Computed values

* Ba2Ca2GeS8Si (Pm): DFT-HSE06 (remark: doubtful: it includes the strain energy of another functional's geometry) ΔE_mix vs. P21/m BaCaGeS4 and P21/m BaCaSiS4 1.021 meV per atom
* CsI4K2Na (P2/m): DFT-r2SCAN computed direct band gap 4.197 eV
* AlBN2 (Pc): r²SCAN+rVV10 atomic volume 8.9 A^3/atom
* AgPdSc (Cmcm), +1.5% shear, axes [010] and [100]: HSE12s computed energy gap 0.00 eV